Crystal	Functional	Remark	log10 of the rate constant of the forward reaction in s⁻¹ at 200 °C	log10 of the rate constant of the forward reaction in s⁻¹ at 300 °C	log10 of the rate constant of the forward reaction in s⁻¹ at 400 °C	Base-10 logarithm of the per-site reverse rate constant in s⁻¹ at 300 °C and unit coverages
the reaction Co(CO)(NO)* → Co(CO)* + NO* on Al/Co-terminated CoAl(110)	harmonic transition-state theory on RPBE//rev-vdW-DF2	the saddle has no imaginary mode on a rigid slab	7.9	8.7	9.4	9.9